Calculations on CrGeO6V (P4_2nm, no. 102) with r²SCAN+U yield a shortest V–O distance of 1.81 Å, a shortest Ge–O distance of 1.87 Å and a shortest Cr–O distance of 1.94 Å.
Calculations on EuAsO2I (P21/m) with r2SCAN yield a shortest As–O distance of 1.77 Å, a shortest Eu–O distance of 2.47 Å and a shortest Eu–I distance of 3.30 Å.
Calculations on C2H7B7ClIP2 (P2_1/c, no. 14) with r²SCAN+rVV10 yield a shortest B–I distance of 2.19 Å.
Calculations on Au10Pd2Sr (Fmmm, no. 69) with r2SCAN yield a shortest Pd–Au distance of 2.72 Å, a NN Au–Au separation of 2.76 Å and a shortest Sr–Au distance of 3.22 Å.
Calculations on VHO (F-43m) with r2SCAN yield a shortest V–H distance of 2.00 Å and a shortest V–O distance of 2.00 Å.
With r2SCAN, we obtain for Cs2F6KRb3 (C2/m, no. 12) a shortest K–F distance of 2.75 Å, a shortest Rb–F distance of 2.76 Å and a shortest Cs–F distance of 2.90 Å.
Calculations on PtRh3V12 (Pmmm, no. 47) with r2SCAN yield a NN V–V separation of 2.36 Å, a shortest V–Rh distance of 2.65 Å and a shortest V–Pt distance of 2.66 Å.
Calculations on BaRu3Sn6 (Cmcm, no. 63) with r2SCAN yield a shortest Ru–Sn distance of 2.57 Å and a shortest Ba–Sn distance of 3.55 Å.
Calculations on La2PPd6 (R-3m, no. 166) with r2SCAN yield a shortest Pd–P distance of 2.43 Å and a shortest La–Pd distance of 2.96 Å.
With r2SCAN, we obtain for Cr3Ir5 (Cmmm) a shortest Cr–Ir distance of 2.67 Å and a NN Ir–Ir separation of 2.68 Å.
Calculations on CoLiO7P2 (P2_1, no. 4) with r²SCAN+U yield a shortest P–O distance of 1.51 Å, a shortest Co–O distance of 1.89 Å and a shortest Li–O distance of 1.94 Å.
With r2SCAN, we obtain for La2Ir4AlGe3 (P-4m2) a shortest Ir–Ge distance of 2.49 Å, a shortest Ir–Al distance of 2.52 Å and a shortest La–Ir distance of 3.23 Å.